tetragonal tantalum arsenide (I4₁md, No. 109), free-standing 1.17 nm thick (001) film, thickness: 8 atomic layers, termination: asymmetric (Ta on top), top-side adsorbate: ordered F at 8.4 atoms/nm², temperature: 300 K, transport axis: in-plane <100> with the lower conductance by PBEsol + non-self-consistent spin-orbit coupling on rescaled r2SCAN geometries (remark: not checked against measurements) -> Sharvin conductance per width GSh/W at a Fermi-level offset of -0.2 eV 4.77 G₀/nm, Sharvin conductance per width GSh/W at a Fermi-level offset of -0.1 eV 4.50 G₀/nm, Sharvin conductance per width GSh/W at a Fermi-level offset of +0.1 eV 3.83 G₀/nm, Sharvin conductance per width GSh/W at a Fermi-level offset of +0.2 eV 4.67 G₀/nm
OsAl (Pm-3m), free-standing 3.15 nm thick (100) film, 21 atomic layers, both faces Al-terminated, 300 K, current along [010] by RPBE on rescaled r2SCAN geometries (remark: not checked against measurements) -> Sharvin conductance per width GSh/W at a Fermi-level offset of -0.2 eV 50.7 G₀/nm, Sharvin conductance per width GSh/W at a Fermi-level offset of -0.1 eV 47.4 G₀/nm, Sharvin conductance per width GSh/W at a Fermi-level offset of +0.1 eV 41.0 G₀/nm, Sharvin conductance per width GSh/W at a Fermi-level offset of +0.2 eV 36.5 G₀/nm
Co (P63/mmc), free-standing 3.96 nm thick (0001) film, 20 atomic layers, 300 K, current along [11-20] by RPBE on rescaled PBEsol geometries (remark: not checked against measurements) -> Sharvin conductance per width GSh/W at a Fermi-level offset of -0.2 eV 52.9 G₀/nm, Sharvin conductance per width GSh/W at a Fermi-level offset of -0.1 eV 54.7 G₀/nm, Sharvin conductance per width GSh/W at a Fermi-level offset of +0.1 eV 57.5 G₀/nm, Sharvin conductance per width GSh/W at a Fermi-level offset of +0.2 eV 60.4 G₀/nm
cubic osmium monosilicide (Pm3̄m, No. 221), free-standing 3.95 nm thick (110) film, 19-monolayer film, J ∥ [001], 300 K by RPBE on rescaled r2SCAN geometries (remark: not checked against measurements) -> Sharvin conductance per width GSh/W at a Fermi-level offset of -0.2 eV 28.2 G₀/nm, Sharvin conductance per width GSh/W at a Fermi-level offset of -0.1 eV 26.4 G₀/nm, Sharvin conductance per width GSh/W at a Fermi-level offset of +0.1 eV 25.7 G₀/nm, Sharvin conductance per width GSh/W at a Fermi-level offset of +0.2 eV 26.1 G₀/nm
Pt2Al3 (P-3m1), free-standing 1.06 nm thick (01-12) film, 15 atomic layers, 300 K, current along [01-1-1] by DFT-r2SCAN (remark: not checked against measurements) -> ballistic conductance normalised to width 3.14 G₀/nm, ballistic conductance per unit area 0.230 ×10¹⁵ S/m², ballistic conductance per unit area normalised by its bulk value 0.523, conductivity normalised by its bulk value at the same constant τ 0.271
hexagonal tungsten carbide (P6̄m2, No. 187), free-standing 1.28 nm thick (0001) film, thickness 9 atomic layers, two W-terminated surfaces, plus an ordered top-side H adlayer, areal density 6.8 at./nm², T = 300 K, I ∥ [11̄00] by PBEsol + non-self-consistent spin-orbit coupling on rescaled r2SCAN geometries (remark: not checked against measurements) -> Sharvin conductance per width GSh/W at a Fermi-level offset of -0.2 eV 7.01 G₀/nm, Sharvin conductance per width GSh/W at a Fermi-level offset of -0.1 eV 7.04 G₀/nm, Sharvin conductance per width GSh/W at a Fermi-level offset of +0.1 eV 7.00 G₀/nm, Sharvin conductance per width GSh/W at a Fermi-level offset of +0.2 eV 6.87 G₀/nm
cubic hafnium nitride (Fm3̄m, No. 225), free-standing 1.17 nm thick (111) film, thickness 9 atomic layers, two Hf-terminated surfaces, T = 300 K, I ∥ [12̄1] by PBEsol + non-self-consistent spin-orbit coupling on rescaled r2SCAN geometries (remark: not checked against measurements; functionals differ widely on its moments) -> Sharvin conductance per width GSh/W at a Fermi-level offset of -0.2 eV 11.4 G₀/nm, Sharvin conductance per width GSh/W at a Fermi-level offset of -0.1 eV 12.5 G₀/nm, Sharvin conductance per width GSh/W at a Fermi-level offset of +0.1 eV 11.9 G₀/nm, Sharvin conductance per width GSh/W at a Fermi-level offset of +0.2 eV 10.7 G₀/nm
hexagonal rhenium (P6₃/mmc, No. 194), free-standing 0.22 nm thick (0001) film, 1-atomic-layer slab, [112̄0] transport direction, 300 K by PBEsol on rescaled r2SCAN geometries (remark: not checked against measurements; the relaxation wasn't fully converged) -> ballistic conductance normalised to width 10.6 G₀/nm, ballistic conductance per unit area 3.69 ×10¹⁵ S/m², ballistic conductance per unit area normalised by its bulk value 3.20, conductivity normalised by its bulk value at the same constant τ 4.31, majority-spin fraction of the ballistic conductance 50 %